DFT results

Q: What does HSE06 give for a neutral vacant cesium site in Cs4CaF5 (I4/m) (relative to the pure elements, supercell of 30 atoms) (remark: doubtful: it includes the strain energy of another functional's geometry)?
A: The formation energy is 0.15 eV.

Task: estimate the N12 result for a neutral vacant silver site (next to 8 Ag and 4 Al) in Ag3Al (C2/c) (in the silver-rich limit, using a cell of 32 atoms) (remark: doubtful: it includes the strain energy of another functional's geometry).
Answer: formation energy 1.07 eV

Q: What does PBEsol give for neutral interstitial indium in In3GaP4 (I-42m) (relative to the pure elements, supercell of 32 atoms)?
A: The formation energy is 3.30 eV.

Task: estimate the PBEsol result for a neutral vacant oxygen site (site 2 of 4) in MgFeCr4O8 (Imm2) (relative to the pure elements, supercell of 28 atoms).
Answer: formation energy 4.67 eV

Q: What does HSE06 give for a neutral ruthenium antisite on the aluminum site (14-fold site) in RuRh2Al3 (P4/mmm) (relative to the pure elements, supercell of 24 atoms) (remark: doubtful: it includes the strain energy of another functional's geometry)?
A: The formation energy is 3.52 eV.

Task: estimate the HSE06 result for a neutral Al-on-Ni antisite in MgRuNiAl (F-43m) (32-atom cell, from the pure elements) (remark: doubtful: it includes the strain energy of another functional's geometry).
Answer: formation energy 0.14 eV

Q: What does WC give for a neutral vacant silver site in AgAl2Te4 (P-42m) (relative to the pure elements, supercell of 28 atoms) (remark: doubtful: it includes the strain energy of another functional's geometry)?
A: The formation energy is -0.24 eV.

Task: estimate the r²SCAN result for a neutral titanium antisite on the platinum site (site 3 of 3) in Ti2RuPt5 (Pbam) (relative to the pure elements, supercell of 32 atoms).
Answer: formation energy -0.45 eV

Q: What does r²SCAN give for a neutral S vacancy (site 4 of 6) in Zn7S6Te (R3m) (42-atom cell, from the pure elements)?
A: The formation energy is 4.19 eV.

Task: estimate the r²SCAN+rVV10 result for neutral interstitial oxygen in NaO2Br (P21/c) (relative to the pure elements, supercell of 32 atoms).
Answer: formation energy -0.28 eV

Task: estimate the HSE06 result for a neutral vacant sulfur site (site 3 of 6) in CdZn3S3Se (P3m1) (relative to the pure elements, supercell of 48 atoms).
Answer: formation energy 3.70 eV

Task: estimate the LDA result for a neutral palladium antisite on the zinc site in ScPdAuZn (F-43m) (relative to the pure elements, supercell of 32 atoms) (remark: doubtful: it includes the strain energy of another functional's geometry).
Answer: formation energy -0.04 eV

Task: estimate the PBEsol result for a neutral silver antisite on the copper site in GdAgCu4 (F-43m) (relative to the pure elements, supercell of 24 atoms).
Answer: formation energy 0.28 eV

Task: estimate the PET-OMAD-S (machine-learned potential) result for a neutral vacant aluminum site in Al2AsSb (R-3m) (relative to the pure elements, supercell of 28 atoms).
Answer: formation energy 0.55 eV

Task: estimate the optB88-vdW result for a neutral rhodium antisite on the sodium site (site 2 of 2) in Na2LiRhCl6 (R3) (relative to the pure elements, supercell of 30 atoms) (remark: doubtful: it includes the strain energy of another functional's geometry).
Answer: formation energy 4.63 eV

Task: estimate the r²SCAN result for a neutral cadmium antisite on the lead site (site 2 of 3) in Pb3Cd3S5Se (P1) (relative to the pure elements, supercell of 24 atoms).
Answer: formation energy 0.02 eV

Task: estimate the GAM result for a neutral hydrogen interstitial defect in Ba7BiSb2O2 (I4/mmm) (relative to the pure elements, supercell of 24 atoms) (remark: doubtful: it includes the strain energy of another functional's geometry).
Answer: formation energy -0.23 eV

Task: estimate the PET-OMat-S+D3(BJ) (machine-learned potential) result for neutral interstitial aluminum in GaAlNP (Pmn21) (relative to the pure elements, supercell of 32 atoms).
Answer: formation energy 2.20 eV

Task: estimate the PBEsol result for a neutral vacant sulfur site (3-fold site) in PbCd5S2Se4 (Cm) (relative to the pure elements, supercell of 36 atoms).
Answer: formation energy 2.24 eV

Q: What does r²SCAN+D3(BJ) give for a neutral vacant titanium site (site 2 of 2) in TiSnS4 (P3m1) (relative to the pure elements, supercell of 36 atoms)?
A: The formation energy is 5.54 eV.

Task: estimate the r²SCAN+D3(BJ) result for a neutral Be-on-As antisite in K4BeAs2 (R-3m) (49-atom cell, from the pure elements) (remark: doubtful: it includes the strain energy of another functional's geometry).
Answer: formation energy 4.84 eV

Q: What does HSE06 give for a neutral iridium antisite on the tantalum site in TaIrRh (P63/mmc) (relative to the pure elements, supercell of 36 atoms) (remark: doubtful: it includes the strain energy of another functional's geometry)?
A: The formation energy is 3.50 eV.

Q: What does LDA give for a neutral vacant oxygen site in AcOBr (P4/nmm) (relative to the pure elements, supercell of 24 atoms) (remark: doubtful: it includes the strain energy of another functional's geometry)?
A: The formation energy is 7.15 eV.

Q: What does SCAN+rVV10 give for a neutral hydrogen interstitial defect in Ti2IrGe2 (P4/mnc) (relative to the pure elements, supercell of 40 atoms) (remark: doubtful: it includes the strain energy of another functional's geometry)?
A: The formation energy is 0.08 eV.